First-principles data

We ran GGA-PBEsol on Nb2Ta3TiN6 (R32) and found that its lowest optical phonon frequency at Γ (imaginary shown as negative) is 150.8 cm⁻¹, its phonon-limited in-plane resistivity ρ_ab at 300 K is 31.12 μΩ-cm, its phonon-induced electrical resistivity in the c direction at 300 K is 15.93 μΩ-cm, its λ_ep is 0.293 and its 300 K electron mean free path is 7.832 nm.

When W4Se3S3Te2 (P1) is calculated with HSE06+D3(BJ), the E_f is -0.62 eV atom⁻¹.